Simulation summary

| crystal | system | method | remark | reaction barrier measured from the adsorbed reactant [eV] |
|---|---|---|---|---|
| reaction RuCp2* → Ru(cyclo[CCHCHCHCH])(Cp)* + H* on Ru(0001) precovered with 10.1 O per nm² | 1.59 nm² cell | optB88-vdW//rev-vdW-DF2 | the same calculation in rev-vdW-DF2 missed its lab check on clean surfaces' barriers; includes a transfer of charge that depends on the cell, and is probably overstated; the barrier may be too low, as DFT didn't follow the whole path | 0.20 |